Q: What does SevenNet-0 (machine-learned potential) give for Cu<sub>6</sub>NbTi (#123)?
A: The bulk modulus is 149 GPa.

Task: estimate the DFT-LDA result for AuScLa<sub>2</sub> (#99).
Answer: formation energy from the elements -0.4 eV/atom

Q: What does PET-MAD-S 1.6 (machine-learned potential) give for Y<sub>6</sub>P<sub>3</sub>TeSe<sub>2</sub> (#12)?
A: The volume is 24 Å3/atom.

Q: What does GGA-PBEsol give for NiNbSi<sub>2</sub> (#129)?
A: The bulk modulus is 186 GPa.

Q: What does r²SCAN+SOC give for Mg2LaCdP3 (P63/mmc)?
A: The volume is 24 Å3/atom.

Q: What does HSE give for AuCaSr<sub>2</sub> (#99)?
A: The N(E) within ~0.2 eV of E<sub>F</sub> is 0.795 states/eV per atom.

Task: estimate the mBEEF result for YLa<sub>2</sub>Al (#119).
Answer: Fermi velocity averaged over the Fermi surface 2.730 10⁵ m/s

Task: estimate the r²SCAN result for PtCs<sub>2</sub>P<sub>2</sub> (#63).
Answer: unit-cell edge length a 6.862 Å, b lattice parameter 14.85 Å, c-axis length 6.348 Å, mass per unit volume 5.370 g/cm3 and avg. NN distance r<sub>NN</sub> 2.765 Å

Q: What does HSE12s give for LuPdP (Amm2)?
A: The calculated band gap E<sub>g</sub> is 0.0 eV.

Q: What does DFT-LDA give for Cu3Rh4Ge2 (P-3m1)?
A: The N(E) within ~0.2 eV of E<sub>F</sub> is 0.702 states/eV per atom.

Q: What does GGA-PBEsol give for SrAuSi2P3 (P21/m)?
A: The formation energy from the elements is -0.4 eV/atom.

Q: What does GGA-PBEsol give for InAl<sub>3</sub>P<sub>2</sub>Bi<sub>2</sub> (#35)?
A: The formation energy from the elements is -0.1 eV/atom.

Q: What does PET-OMAD-S (machine-learned potential) give for BaSrGa4S4Se4 (C222) (at 4 GPa) (remark: without LO-TO splitting)?
A: The highest Γ-point phonon frequency is 382 cm-1.

Q: What does optB88-vdW give for Zn<sub>2</sub>SCl<sub>2</sub> (#164)?
A: The bulk modulus is 42 GPa.

Q: What does r²SCAN give for HgCd<sub>2</sub>Se<sub>3</sub> (#9) (+1.5% biaxial strain in the (001) plane)?
A: The volume is 30 Å3/atom.

Measurements on HgO (P3221) find a density of 11.14 g/cm³ (trigonal).
Q: What does rev-vdW-DF2 give for hexagonal HgO?
A: The mass per unit volume is 10.81 g/cm3.